Within r²SCAN, tetragonal HfCoGa2 in I4mm, #107 is found to have a spectral reflectance R(λ) at 450 nm of 51 %, a spectral reflectance R(λ) at 550 nm of 50 %, a spectral reflectance R(λ) at 633 nm of 51 % and a spectral reflectance R(λ) at 650 nm of 51 %.